[HISS] CaMgS₂(001) surface in Cmcm, 8.2 Å film: calculated smallest direct gap = 4.660 eV
[HSE06] Br₆K₃La(112̄0) surface in R3̄, 4.1 Å film: calculated smallest direct gap = 3.616 eV
[HSE06] aluminum arsenate(100) surface in Cmmm, 6.0 Å film: calculated smallest direct gap = 1.011 eV
[LDA] AsSe2 in C2/m, sheet, 1 layer: calculated smallest direct gap = 1.374 eV